Within r²SCAN+rVV10 on rescaled PBEsol geometries, ruthenium as a solute on the (111) face of Cu in Fm-3m, no. 225 (surface: unreconstructed (557), step type: A, terrace width: 12.4 Å, step length per Ru: 7.6 Å, site: step-attached adatom) is found to have a Ru magnetic moment of 2.0 Bohr magnetons.
Interstitial Ru in Ta2AlC in P63/mmc was studied in r²SCAN, where its Ru magnetic moment equals 0.0 Bohr magnetons, its relaxation volume ΔV_rel equals 12.1 Å³, its shortest Ru-Al interatomic distance equals 2.30 angstrom and its shortest Ru-Ta interatomic distance equals 2.63 angstrom.